According to BEEF-vdW, ZnSc2O (#166) has an enthalpy of formation of -1.59 eV/atom.